Simulation summary

formula & symmetry & method & result \\
\hline
CuFeCrO4 & P4122 & r2SCAN+U & valence band edge splitting ΔE$_v$ between spin channels 0.33 eV; energy of the other spin channel's band edge above the conduction band minimum 0.91 eV \\
Fe$_2$Rh$_6$Pt intermetallic & C2/m & r2SCAN meta-GGA & g(E$_F$) 0.93 per eV per atom \\